DFT results

We ran PBEsol on r2SCAN geometries on one impact of a neutral 50 eV Ar atom on F-modified Si(100) (13.5 F nm⁻² added to the bare p(2×2) buckled-dimer reconstruction) (incident at 55° from the normal, on a line that passes 1.98 Å from F 1.0 Å above the top and 0.81 Å from F 0.9 Å above the top, slab at 0 K, at the moment of the greatest force on the projectile) (remark: not checked against measurements; one trajectory, not a mean) and found that its system potential energy measured from that of the unperturbed target and the free projectile is 12.70 eV. When one impact of a neutral 25 eV Ar atom on initially bare W(110), after adding 14.2 O per nm² (incident along the normal, aimed at a point 0.1 Å from the highest W atom, on a line that passes 1.59 Å from O 1.2 Å above the top and 1.61 Å from O 1.2 Å above the top, slab at 0 K, at the moment of the greatest force on the projectile) is calculated with r2SCAN+rVV10 on r2SCAN geometries (remark: not checked against measurements; one trajectory, not a mean), the system potential energy measured from that of the unperturbed target and the free projectile is 18.82 eV.